Calculated properties

## tetragonal ThRu2Ga2 (I4/mmm, No. 139)
PET-OMat-S (machine-learned potential) results
formation energy from the elements: -0.48 eV per atom